Simulation summary

Task: estimate the hybrid DFT (HSE06) result for B_C in 3C-silicon carbide (3C polytype, charge +1, spin 1, about C3v symmetry, nucleus: C with 4 Si at 1.88 to 1.90 Å, 3.09 Å from the atom with the most spin, mean of 6 alike) (remark: the ground state is unsure).
Answer: isotropic ¹³C hyperfine coupling a 6.08 MHz, axial ¹³C hyperfine coupling b (A∥ = a + 2b) 4.04 MHz, net spin on the atom (in its Voronoi cell) 0.081 electrons, net s spin on the atom (in its PAW sphere) 0.003 electrons and net p spin on the atom (in its PAW sphere) 0.049 electrons

Task: estimate the DD-PBE0 on HSE06 geometries result for the V_C–As_C complex in cubic C (carbon) (Fd-3m) (charge +1, spin 1, about D3d symmetry, nucleus: C with 4 C at 1.54 to 1.56 Å, 1.54 Å from the atom with the most spin, mean of 6 alike).
Answer: isotropic ¹³C hyperfine coupling a -3.41 MHz, axial ¹³C hyperfine coupling b (A∥ = a + 2b) 0.53 MHz and net spin on the atom (in its Voronoi cell) 0.002 electrons